First-principles data

With HSE06 on r²SCAN+rVV10 geometries, we obtain for polar orthorhombic (Pca21) HfO2 with Si on 6.25% of the cation sites and uncompensated vacancies on 1.56% of the O sites (stress-free, one quasi-random Hf30Si2O63 cell, uniform polarization reversal through the tetragonal structure) (remark: not checked against measurements; the tetragonal structure is distorted) a switching barrier of 40.7 meV per formula unit. With DFT (PBEsol), we obtain for Ti,C-codoped wurtzite AlN with 4.17% of the cation sites occupied by Ti and 4.17% of the anion sites by C (stress-free, one quasi-random Al46Ti2C2N46 cell, uniform polarization reversal through the layered hexagonal structure) (remark: not checked against measurements) a switching barrier of 171.2 meV per formula unit, an energy of the reversed state relative to the start, with the dopants left in place of 14.3 meV per formula unit and a spontaneous polarization (half the charge switched along c) of 131.8 μC/cm². With DFT (PBEsol), we obtain for Sc-doped wurtzite GaN (33.3% of cations replaced), dopants in full columns along [0001] (stress-free, Ga32Sc16N48 cell, lowest unconstrained path found for polarization reversal in 48 formula units) (remark: not checked against measurements) a switching barrier of 85.3 meV per formula unit. Calculations on Sc-doped wurtzite AlN with Sc on 41.7% of cation sites ((0001) film at +2% biaxial strain, one quasi-random Al28Sc20N48 cell, lowest unconstrained path found for polarization reversal in 48 formula units) with DFT-LDA (remark: not checked against measurements) yield a switching barrier of 15.2 meV per formula unit. With HSE06 on r²SCAN+rVV10 geometries, we obtain for polar orthorhombic (Pca21) HfO2 with Si on 6.25% of the cation sites ((111) film at +1% biaxial strain, one quasi-random Hf30Si2O64 cell, uniform polarization reversal with the polar and spacer layers swapping roles) (remark: not checked against measurements; may be too low, as this method's own top may lie elsewhere) a switching barrier of 2.4 meV per formula unit. Calculations on Pca2₁ HfO2 with 12.5% Sc on cation sites and 6.25% F on anion sites (stress-free, one quasi-random Hf28Sc4O60F4 cell, uniform polarization reversal through the tetragonal structure) with HSE06 on r²SCAN+rVV10 geometries (remark: not checked against measurements; the tetragonal structure is distorted) yield a switching barrier of 80.6 meV per formula unit. Calculations on Pca2₁ ZrO2 with 6.25% Ge on the cation sites ((111) film at +1% biaxial strain, one quasi-random Zr30Ge2O64 cell, uniform polarization reversal with the polar and spacer layers swapping roles) with DFT (r2SCAN) (remark: not checked against measurements) yield a switching barrier of 12.2 meV per formula unit, an energy of the reversed state relative to the start, with the dopants left in place of 0.0 meV per formula unit and a spontaneous polarization (half the charge switched along c) of 37.2 μC/cm². Calculations on Pca2₁ HfO2 with 3.12% Mg on cation sites, compensated by vacancies on 1.56% of O sites ((111) film at 0% biaxial strain, one quasi-random Hf31MgO63 cell, uniform polarization reversal through the tetragonal structure) with HSE06 on r²SCAN+rVV10 geometries (remark: not checked against measurements; the tetragonal structure is distorted) yield a switching barrier of 62.8 meV per formula unit. With HSE06 on r²SCAN+rVV10 geometries, we obtain for wurtzite AlN with B on 25% of the cation sites (stress-free, one quasi-random Al36B12N48 cell, uniform polarization reversal through the layered hexagonal structure) (remark: not checked against measurements) a switching barrier of 303.4 meV per formula unit. With HSE06 on r²SCAN+rVV10 geometries, we obtain for polar orthorhombic (Pca21) ZrO2 with Al on 6.25% of the cation sites, compensating vacancies on 1.56% of the O sites and uncompensated vacancies on 1.56% of the O sites (stress-free, one quasi-random Zr30Al2O62 cell, uniform polarization reversal with oxygen crossing the cation planes, through Pbcm) (remark: not checked against measurements) a switching barrier of 156.3 meV per formula unit. With r²SCAN+rVV10, we obtain for Pca2₁ ZrO2 with 3.12% Ba on cation sites, compensated by vacancies on 1.56% of O sites ((001) film at -1% biaxial strain, one quasi-random Zr31BaO63 cell, uniform polarization reversal with the polar and spacer layers swapping roles) (remark: not checked against measurements) a switching barrier of 60.9 meV per formula unit, an energy of the reversed state relative to the start, with the dopants left in place of 34.2 meV per formula unit and a spontaneous polarization (half the charge switched along c) of 52.1 μC/cm². With DFT (r2SCAN), we obtain for Gd-doped wurtzite AlN with Gd on 16.7% of cation sites ((0001) film at -1% biaxial strain, one quasi-random Al40Gd8N48 cell, uniform polarization reversal through the layered hexagonal structure) (remark: not checked against measurements) a switching barrier of 490.4 meV per formula unit and an energy of the reversed state relative to the start, with the dopants left in place of 8.1 meV per formula unit.